DFT results

1. Ba2LaAcO4Cl2 in Amm2: B3LYP computed E_g^dir 4.826 eV, median optical transition energy 10.24 eV